DFT results

Q: What does r2SCAN meta-GGA give for cleavage along a (111) plane doped with Ti at Cu sites in copper (Cu) in Fm-3m, no. 225 (4.52 Ti per nm² or 1 per 4 primitive cells of the plane, neutral cell, cut between atomic planes 2.06 Å apart) (remark: not checked against measurements)?
A: The W_sep(with Ti) − W_sep(pure) per Ti atom for rigid cleavage is -0.04 eV, the maximum traction under rigid separation is 22.0 GPa and the relative shift of the maximum traction from the pure-crystal value is -1.0 %.